{"compound": "ZrMoSi", "space_group": "I4/mmm", "method": "PBEsol+DMFT", "largest local d moment surviving at long times in the paramagnet [μB]": 0.064, "maximum short-time (τ = 0) d-shell moment [μB]": 1.723, "quasiparticle mass enhancement 1/Z": 1.056}